First-principles data

compound; symmetry; system; functional; volume [A^3/atom]
ordered Sr0.5Ca0.5La2InN; I4/mmm, #139; -; BLYP; 28.4
Cd3BeTe4; I-42m, #121; -; GAM; 34.2
Y3Ba; P4/mmm, #123; -; PET-MAD-S 1.6 (machine-learned potential); 37.8
ordered YScSe1.5S0.5; Pm, #6; -3% biaxial strain in the (001) plane; r2SCAN meta-GGA; 20.8